r2SCAN predicts that Co2 La1 N1 Sb1 (Cmcm, #63) has a total magnetic moment per atom of 0.00 μ_B/atom.
r2SCAN+rVV10 predicts that C12H8N6O2S (C2/c, #15) has a me* (11° from a*) of 1.7 m_0, a me* at 11° from c of 1.9 m_0 and a me* along b of 12 m_0.
r2SCAN gives Ge4 La2 Pt3 Si1 (P-4m2, #115) a germanium 4s occupation number per atom of 1.4, a normalized first moment of the occupied Ge 4s projected density of states about EF of -9.13 eV, a germanium 4p occupation number per atom of 2.7, a normalized first moment of the occupied Ge 4p projected density of states about EF of -3.90 eV, a silicon 3p occupation number per atom of 2.5 and a normalized first moment of the occupied Si 3p projected density of states about EF of -4.35 eV.
r2SCAN+rVV10 predicts that Cd1 Ga1 Sb1 Te1 (R3m, #160) has a principal component of the electric field gradient at the cadmium site of -5.86 ×10²¹ V/m², a η of the EFG at Cd of 0.00, a principal component of the electric field gradient at the gallium site of 3.74 ×10²¹ V/m², a η of the EFG at Ga of 0.00, a size of the Ga NMR quadrupolar coupling CQ of 15.5 MHz and a highest ν_NQR(Ga) of 7.73 MHz.
r2SCAN+rVV10 gives Ag2 Hg1 Se2 Sn1 Te2 (C2, #5) a ΔE(VB1–VB2) of 0.02 eV.
r2SCAN predicts that Ga3 Rh1 Ti12 (P4/mmm, #123) has a total magnetic moment per atom of 0.00 μ_B/atom.
r2SCAN predicts that Ca2Mg3Ni2 (C2/m) has a formation energy per atom of -0.08 eV/atom.
r2SCAN predicts that YCoC2 (Amm2) has a resistivity × MFP, worst axis of 34.5 ×10⁻¹⁶ Ω m².
r2SCAN gives iridium monoboride (IrB) (P4/nmm, #129) a closest B–B contact distance of 2.02 Å and a minimum Ir–B interatomic distance of 2.13 Å.
r2SCAN gives Mo2 Rh1 V5 (I4/mmm, #139) a reflectance at 450 nm of 56 %, a reflectance at 550 nm of 58 %, a reflectance at 633 nm of 64 % and a reflectance at 650 nm of 64 %.
r2SCAN gives In5 Pt2 Y4 (P2/m, #10) an yttrium 4d occupation number per atom of 2.0, a normalized first moment of the occupied Y 4d projected density of states about EF of -2.46 eV, a platinum 5d occupation number per atom of 9.0, a normalized first moment of the occupied Pt 5d projected density of states about EF of -3.60 eV, an indium 5s occupation number per atom of 1.1 and a normalized first moment of the occupied In 5s projected density of states about EF of -5.60 eV.
r2SCAN predicts that Mn2 Sc1 Si2 Y1 (P4mm, #99) has an ε′(633 nm) of 3.3 and an ε2 at 633 nm of 18.